First-principles data

1. Na2WMoO6 (P21/c): r²SCAN+U shifted to the HSE06 gap principal refractive index at 589 nm (axis nearly normal to the ab plane) 2.22, refractive index for 589 nm light polarised at an angle of 42° to the a-axis 3.10, refractive index for 589 nm light polarised at an angle of 41° to the b-axis 3.13
2. PtRh2Mo2 (C2/c): r²SCAN Mo 4d electron count per atom (filled states) 5.1, centroid of the occupied Mo 4d PDOS (EF = 0) -2.85 eV, Rh 4d electron count per atom (filled states) 8.2, centroid of the occupied Rh 4d PDOS (EF = 0) -3.18 eV, Pt 5d electron count per atom (filled states) 8.8, centroid of the occupied Pt 5d PDOS (EF = 0) -4.27 eV